| Crystal | Symmetry | Case | Theory | Remark | Result |
|---|---|---|---|---|---|
| TiMnTe4 | P-3m1 | +0.75% shear strain between [11-20] and [0001] | r²SCAN+rVV10 | without LO-TO splitting | highest zone-center phonon 271 cm-1 |
| trigonal CaLaPt2Zn2 | P-3m1 | - | GGA-PBEsol | - | shear modulus (Hill average) 18.06 GPa; Young's modulus (Hill average) 49.96 GPa; elastic constant C11 139.2 GPa; elastic constant C12 113.4 GPa; elastic constant C13 57.20 GPa; elastic constant C33 54.60 GPa |